Simulation summary

compound & symmetry & method & remark & result \\
\hline
triclinic C$_{15}$H$_8$Br$_2$N$_2$ & P-1, No. 2 & r2SCAN+rVV10 & - & mean Bader basin volume (C) 10.3 Å³; mean Bader basin volume (H) 6.6 Å³; mean Bader basin volume (N) 20.9 Å³; mean Bader basin volume (Br) 34.4 Å³ \\
tetragonal Zr$_4$TaIn$_3$ & I4/mmm, No. 139 & r2SCAN & metallic, and in good metals electrons carry most of the heat & bulk over shear modulus 2.98; longitudinal sound speed 4.34 km/s; transverse sound speed 2.09 km/s; mean sound speed 2.35 km/s; Debye temperature 251 K; minimum lattice thermal conductivity 0.61 W/(m K) \\
orthorhombic Y$_3$Co$_2$Si$_2$ & Pbcm, No. 57 & r2SCAN & - & formation energy -0.58 eV/atom \\
tetragonal Ca$_2$VPt$_7$P$_3$ & I-4m2, No. 119 & r2SCAN & - & quadrupole coupling size (V) 1.80 MHz; highest NQR line (V) 0.385 MHz \\